Computed values

## ReTe2 (P63/mmc, #194)
LDA results
mean atomic volume: 24.3 Å³ per atom

## YAl3N4 (Pm-3m, #221)
PBE results
calculated E_gap: 1.43 eV

## Sc2Se2Te, sheet, -0.75% biaxial strain in its plane
PBE results
m_e*: 0.52 m_0

## La2ScAlO6 (I4/m, #87), +2% biaxial strain parallel to (001)
PBEsol results
E_strained − E_unstrained: 8.587 meV/atom
average in-plane stress (tensile positive): 5.846 GPa

## NiGe2 (P-3m1, #164)
MACE-MPA-0 (machine-learned potential) results
C44: 4.52 GPa
Poisson's ratio ν_H in the Hill approximation: 0.459
speed of sound (longitudinal, polycrystalline): 3.633 km s⁻¹
aggregate shear-wave velocity V_S: 1.002 km s⁻¹
Debye temperature from elastic constants: 135.8 K

## sederholmite (NiSe), at a pressure of 7.5 GPa
r²SCAN results
N(E) within ~0.2 eV of E_F: 0.599 states/eV per atom
mean magnitude of the group velocity on the Fermi surface: 4.231 10⁵ m/s

## Sr2Zr2Ir4Ga (C2/m, #12)
optB88-vdW results
calculated E_gap: 0.00 eV

## RhCo2Pt3 (P4/mmm, #123), uniaxial [100] strain of -0.5%
PBE results
calculated E_gap: 0.00 eV

## ZrTiO4 (I-4m2, #119), -3% biaxial strain parallel to (001)
PBE results
E_strained − E_unstrained: 17.57 meV/atom
average in-plane stress (tensile positive): -7.221 GPa

## Mg3MnTe4 (P-4m2, #115), +0.75% biaxial strain parallel to (001)
PBE results
total magnetic moment per atom: 0.00 μB/atom

## Ge2SSe, freestanding sheet, biaxial strain ε_∥ = +4.8%
HSE06@PBE results
VBM depth below vacuum: 5.54 eV

## ThCo2 (Fd-3m, #227)
r²SCAN results
N(E) within ~0.2 eV of E_F: 1.157 states/eV per atom
shear modulus (VRH average): 37.53 GPa
Hill Young's modulus E_H: 104.2 GPa
C11: 194.8 GPa
C12: 135.2 GPa
C44: 43.84 GPa

## TlBiSe2 (R-3m, #166), +1% biaxial strain parallel to (0001)
PBEsol results
out-of-plane strain normal to (0001): -1.161 %

## Sr4V2Fe7O17 (C2)
r²SCAN results
largest atomic spin magnetic moment: 4.050 Bohr magnetons

## Sr2ZrSnO6 (I4/m, #87), (001) plane strained biaxially by +1.5%, remaining dimensions unchanged
rigid-ion Morse (force field) results
E_strained − E_unstrained: 6.431 meV/atom
average in-plane stress (tensile positive): 4.813 GPa

## Mn3RhN (Pm-3m, #221)
PBE results
lowest zone-center optical phonon frequency (negative if imaginary): -107.0 cm^-1